Calculated properties

Within the study of doping limits (r2SCAN, against HSE06's band edges), La3YO6 [Ia-3] is found to have a p-type doping limit above the valence-band top of 0.64 eV and a n-type doping limit below the conduction-band bottom of -0.21 eV.
Within the study of doping limits (r2SCAN, against HSE06's band edges), cubic double perovskite strontium aluminum niobate is found to have a p-type doping limit above the valence-band top of 0.82 eV.
GaMg2CuS4 [Pmn2_1, No. 31] was studied in the study of doping limits (r2SCAN, against HSE06's band edges), where its p-type doping limit above the valence-band top equals 0.73 eV and its n-type doping limit below the conduction-band bottom equals 0.89 eV.
orthorhombic calcium hafnium oxide [Pnma, No. 62] was studied in the study of doping limits (r2SCAN, against HSE06's band edges), where its p-type doping limit above the valence-band top equals 1.48 eV and its n-type doping limit below the conduction-band bottom equals 0.50 eV.